First-principles data

| Crystal | Space group | Method | θ_D from the mean sound velocity [K] |
|---|---|---|---|
| monoclinic MoW4Ta2 | Cm, no. 8 | PBEsol | 349.6 |
| zinc-blende GeC | F-43m | PET-OMAD-S (machine-learned potential) | 704.0 |
| cubic IrMnMoSi | F-43m, no. 216 | PBEsol | 440.4 |
| tetragonal ZnCrZr2 | P4/mmm, no. 123 | PBEsol | 277.2 |
| orthorhombic Cd4SeS3 | Amm2, no. 38 | Stillinger-Weber (force field) | 272.7 |
| Mg3Au2In | Pmc21 | PBEsol | 190.9 |
| orthorhombic Ga3Co2Ti | Cmcm, no. 63 | MACE-MPA-0 (machine-learned potential) | 248.5 |
| orthorhombic Mn2CrC | Cmcm, no. 63 | r2SCAN | 677.3 |
| W2Mo4RuIr | Pmmm | r2SCAN | 398.1 |
| monoclinic Ni2Pd4Fe3 | C2/m, no. 12 | SevenNet-0 (machine-learned potential) | 273.4 |
| Sr4PbSe5 | I4/m | PBEsol | 244.5 |
| rhombohedral IrSc6O12 | R-3, no. 148 | PBEsol | 560.9 |
| PbCd3Se2S2 | Cm | HSE06 | 148.7 |
| Cd2HgS2Se | Cmc21 | PBEsol | 184.1 |
| trigonal NaGeBiTe3 | P3m1, no. 156 | PBEsol | 192.2 |
| orthorhombic HgCdAg2Rb2Se4 | C222, no. 21 | r2SCAN | 142.4 |